[r²SCAN] D022 TaAl3 (I4/mmm), V substituting for Ta, 1 in 9: lattice constant a = 3.826 Å, lattice constant c = 8.481 Å, mean distance from the doped site to its 12 nearest neighbours = 2.780 Å, change in volume per atom = -0.756 %
[PBEsol] orthorhombic Sn3AuPd4Ba2 (C222, No. 21), substitutional antimony impurity at the tin site (5-fold site), 1 in 9: lattice constant a = 6.452 Å, lattice constant b = 6.612 Å, lattice constant c = 10.88 Å, mean distance from the doped site to its 5 nearest neighbours = 2.660 Å, change in volume per atom = -0.372 %
[HSE06] orthorhombic GaNaBr4 (Pnma, No. 62), substitutional sulfur impurity at the bromine site (site 1 of 3), 1 in 16: lattice constant a = 14.04 Å, lattice constant b = 7.649 Å, lattice constant c = 7.762 Å, mean distance from the doped site to its nearest neighbour = 2.236 Å, change in volume per atom = -0.848 %
[r²SCAN] tetragonal Pd9ZrY2 (P4/mmm, No. 123): lattice constant a = 4.061 Å, lattice constant c = 12.19 Å
[r²SCAN] Ni8In (I4/mmm): lattice constant a = 7.599 Å, lattice constant c = 3.578 Å, density = 9.394 g/cm³, mean distance to the nearest neighbour = 2.427 Å, shortest distance between two atoms = 2.404 Å
[PBEsol] tetragonal Al2Ir3Mn (P4/mmm, No. 123), substitutional lead impurity at the aluminum site, 1 in 8: lattice constant a = 3.004 Å, lattice constant c = 9.234 Å, mean distance from the doped site to its 8 nearest neighbours = 2.696 Å, change in volume per atom = 3.575 %
[r²SCAN] trigonal Al6IrSi2 (P31m, No. 157): lattice constant a = 6.646 Å, lattice constant c = 3.754 Å
[r²SCAN] orthorhombic HgIn4Se3 (Pmn2_1, No. 31): lattice constant a = 9.186 Å, lattice constant b = 8.120 Å, lattice constant c = 7.070 Å, density = 5.648 g/cm³, mean distance to the nearest neighbour = 2.721 Å, shortest distance between two atoms = 2.694 Å